Calculated properties

When the (1 0 0) surface of ordered MgSe0.8Te0.2 (I-4m2) (6.4 Å film) is calculated with PBEsol, the E_vac − E_CBM is 3.40 eV.
We ran PBEsol on the (11-20) surface of Li3CuCl4 (R3m) (5.7 Å film) and found that its E_vac − E_CBM is 2.43 eV.
We ran PBEsol on the (100) surface of MgZn2S2Te (Imm2) (10.0 Å film) and found that its E_vac − E_CBM is 3.56 eV.
When S_Se in a sheet of CrSeBr (1 in 12) is calculated with PBEsol, the E_vac − E_CBM is 5.45 eV.